Compound, Symmetry, Functional, Result
Li3Lu(BO3)2, No. 14, r2SCAN+SOC, valence-band spin splitting 0.00 meV; VB spin-splitting coefficient α 0.00 eV Å; SOC-induced conduction-band spin splitting 0.00 meV; conduction-band spin-splitting coefficient α 0.00 eV Å
V5CrRu2, I4/mmm, r2SCAN, L* 81; CIELAB red-green coordinate a* 0.00; CIELAB b* -1; CIELAB chroma 1